[r2SCAN+rVV10] clean Ru(0001) surface, reaction RuCpEt(CO)2 → Ru(C5H5)Et(CO)* + CO* (RuCpEt(CO)2 = dicarbonyl(cyclopentadienyl)(ethyl)ruthenium) at a full inhibitor layer of butanethiol (bound by BuSH → C4H9S* + ½ H2; 5.7 per nm²), less one molecule per cell,, 1.57 nm² cell (remark: the inhibitors move aside, over an unknown barrier): min of the two reacting Ru-C distances at the TS = 1.88 Å, reacting Ru-C distance at the transition state (longer of two) = 2.64 Å